First-principles data

Crystal	Symmetry	System	Functional	Remark	Result
BeAg2SnSe4	I-4	-	DFT-HSE06	-	calculated band gap 1.42 eV
Ba2PdCuP2	P-6m2	(11-20) surface, 4.2 Å film	DFT-HSE06	doubtful: it includes the strain energy of another functional's geometry	surface energy 0.70 J/m²
Na2PdH6 (111) surface	Fm-3m	8.3 Å thick layer	DFT-HSE06	-	distance between the film's outermost nuclei 6.143 Å; shortest distance between two atoms 1.615 Å
BaRuV2O8	P-3m1	Ta on the vanadium site, 1 out of 6	vdW-DF-cx	-	density of states within about 0.4 eV of the Fermi level 0.312 states/eV per atom; spin polarisation near the Fermi level -67.21 %; net spin moment of the cell 5.881 μB; largest spin moment on one atom 1.228 μB
GaAl7P4As4	P1	neutral As-on-P antisite defect (site 3 of 4), 32-atom cell, μ_i = μ_i(pure element)	DFT-r2SCAN	-	defect formation energy 0.23 eV
Na3Ba3SbBi2	P31m	Lu on the Ba site, 1 out of 9	DFT-r2SCAN	-	lattice constant c 5.077 Å; mean distance from the doped site to its 15 nearest neighbours 3.857 Å; change in volume per atom -3.250 %
Ta2MoGe2Si4	C2	-	DFT (LDA)	doubtful: it includes the strain energy of another functional's geometry	energy of formation -0.43 eV per atom
In6NSb3As2	Cm	-	PET-MAD-S 1.6 (machine-learned potential)	-	elastic Debye temperature 212.1 K